DFT results

SiCl4 on 1 ML CH3-capped Si(111) (one CH3 atop each top Si), non-dissociative adsorption, θ = 0.87 nm⁻² | RPBE-D3//r2SCAN+rVV10 (remark: not checked against measurements) | adsorption energy (negative if bound) -0.30 eV